According to r2SCAN, Si on Zn's site with added H near the interface of amorphous Al2O3 on ZnO(11-20) (2.4 angstroms inside the ZnO from interface 1) (remark: one site in one model; not checked against measurements) has a H binding energy Eb (free-atom reference, EF at the ZnO VBM, positive = bound) of 3.04 eV, a binding energy with respect to free atomic hydrogen for a mid-gap Fermi level in ZnO (positive means favourable) of 2.42 eV and a binding energy with respect to free atomic hydrogen for a Fermi level at the ZnO conduction-band edge (positive means favourable) of 1.80 eV. At the r2SCAN + Landauer transport level, substitutional Sn on Ni sites at the Σ3 (111)[11̄0] STGB in CsCl-structured NiAl (3.52 solute atoms/nm²) (remark: this method missed its lab check on pure metals' clean boundaries; may not be converged) shows an additional specific resistance due to the solute of 0.419 fΩ m², an areal resistance of 1.12 fΩ m², an average reflection probability R of 54.7 % and a ballistic Landauer conductance per unit area of 0.4894 ×10¹⁵ S/m².